DFT results

We ran a fit to the RPA's screening (on r2SCAN's bands) on Ga2GeSe in #122 and found that its inverse screening length is 1.18 Å⁻¹.

We ran a fit to the RPA's screening (on r2SCAN's bands) on Sc2Ge2O7 in P21/c and found that its inverse screening length is 1.40 Å⁻¹.

When Cd3K2F8 in #166 is calculated with a fit to the RPA's screening (on r2SCAN's bands), the inverse screening length is 1.38 Å⁻¹.

When monoclinic ScOF in P21/c is calculated with a fit to the RPA's screening (on r2SCAN's bands), the inverse screening length is 1.46 Å⁻¹.

When Sc2OSe2 in #12 is calculated with a fit to the RPA's screening (on r2SCAN's bands), the inverse screening length is 1.27 Å⁻¹.

When AlCdCuTe3 in #8 is calculated with a fit to the RPA's screening (on r2SCAN's bands), the inverse screening length is 1.15 Å⁻¹.